DFT results

According to r2SCAN, an O atom (bonded to 4 Zn; 3.78 Å from the defect) at interstitial H (charge +1; as a hydroxyl; nearest metals Zn at 2.3 Å, Zn at 2.4 Å, In at 2.5 Å, In at 2.7 Å and Zn at 2.9 Å) in amorphous InZnO_x (In/Zn = 1/5) (remark: not checked against measurements; a learned potential made the glass; without the cell's charged background, about 0.2 eV higher per unit of positive charge; with the core hole its sign may differ) has an O 1s binding energy shift in the initial-state approximation, relative to the O mean in the pristine film of 0.35 eV and an O 1s binding energy shift in the initial-state approximation, relative to the same atom without the defect of 0.03 eV. At the r2SCAN level, an O atom (bonded to 1 In, 1 Ga and 1 Zn; 3.16 Å from the defect) at interstitial H (charge +1; as a hydroxyl; nearest metals Zn at 2.2 Å, Zn at 2.6 Å, Ga at 2.7 Å, Ga at 2.8 Å and In at 2.9 Å) in amorphous In-Ga-Zn-O (In:Ga:Zn = 1:2:1) (remark: not checked against measurements; a learned potential made the glass; without the cell's charged background, about 0.2 eV higher per unit of positive charge; with the core hole its sign may differ) shows an O 1s binding energy shift in the initial-state approximation, relative to the O mean in the pristine film of -0.07 eV and an O 1s binding energy shift in the initial-state approximation, relative to the same atom without the defect of 0.04 eV.